Crystal & Space group & System & Method & Result \\
\hline
KGaTe2 & I-42d & - & r2SCAN meta-GGA & net magnetic moment μ 0.00 Bohr magnetons per atom \\
InCaIO6 & P-31c, trigonal & - & r2SCAN meta-GGA & computed band gap E_g 3.10 eV \\
Sn8Ti15SiO48 & C2, monoclinic & - & r²SCANh & computed band gap E_g 3.33 eV \\
bixbyite In2O3 & Ia-3, cubic & - & r2SCAN meta-GGA & hydrogenic donor ionization energy E_D 28.8 meV; a_B* of a hydrogen-like donor 23.6 Å; static permittivity ε_s in the screened Coulomb potential of a point charge 10.5 \\
Ba2UO5 & C2/c & - & HSE06 hybrid DFT & HSE06 Fermi surface complexity factor for electrons 2; HSE06 conduction-band effective mass in the light-mass direction 3.97 mₑ; HSE06 minimum direct CB1–CB2 splitting near the CBM 0.06 eV; assured Fermi surface complexity factor for electrons from HSE06 1.8; assured HSE06 electron DOS effective mass 8.86 mₑ; minimum vertical separation between the two lowest conduction bands near the CBM (HSE06, up to 5 eV) 0.06 eV \\
CuIrGe24Si32P6 & P1, triclinic & - & r2SCAN meta-GGA & formation energy per atom 0.02 eV/atom \\
MgTlF3 & Pm-3m, cubic & - & r²SCAN+U, scaled to measurement & Mn²⁺ emission energy (r2SCAN+U) 2.17 eV \\
Sn6Mn6La & P6/mmm, hexagonal & (10-10)-oriented surface & RPBE & E_ads(H) from RPBE -0.36 eV; E_ads(N) from RPBE -0.26 eV; DFT-RPBE ΔΔE_ads(H − N) -0.095 eV \\
InAu2Mg7 & I4/mmm, tetragonal & - & r2SCAN meta-GGA & V/N 21.7 Å^3/atom \\
B2 ScPt & Pm-3m & - & r²SCAN+rVV10 & ρ 11.37 g/cc; formation energy with respect to competing phases 12 meV atom⁻¹; E_coh 6.45 eV/atom; Fermi-level density of states 0.54 per eV per atom \\
LuCu4Al7O16 & P2/m & - & r²SCAN+U & net magnetic moment μ 0.00 Bohr magnetons per atom \\
L12 ScPt3 & Pm-3m & (110) surface & r²SCAN+rVV10 & workfunction 4.55 eV \\
La4Mg & I4/mmm & - & r2SCAN meta-GGA & formation energy per atom -0.07 eV/atom \\
IrSc6O12 & R-3, rhombohedral & - & r²SCAN+rVV10 & shear elastic modulus 78 GPa; modulus of elasticity in tension 204 GPa \\
MoSr3N4 & Pbca, orthorhombic & - & r2SCAN meta-GGA & B_0 68 GPa \\
α'-Sr2SiO4 & Pnma & neutral Si vacancy, Si-rich & r2SCAN meta-GGA & defect formation enthalpy ΔH_f 13.34 eV \\